Compound  Space group  System  experiment  Method  Calculated smallest valence-to-conduction band gap at the same k-point [eV]
ScCu2AlO4  P-3m1  -  -  PBEsol  2.189
27R-SiC  -  uniaxially strained by +0.75% along [1$\bar{1}$00]  unstrained SiC (3C, F-43m): smallest direct gap = 5.8 eV (X5v-X1c critical point transition, assigned with band calculation, reflectivity)  PBE  3.153
BaSrTiSnO$_6$  I$\bar{4}$, tetragonal  -  -  PBE  3.104
InAlPAs  P3m1, trigonal  uniaxially strained by +1.5% along [11$\bar{2}$0]  -  GW (G₀W₀@PBE)  1.034